## M'-LuTaO4 [P2/c], -2% biaxial strain in the (100) plane
r²SCAN results
longest distance from Lu to its first shell of neighbours: 2.446 Å
strain normal to the (100) plane: 1.231 %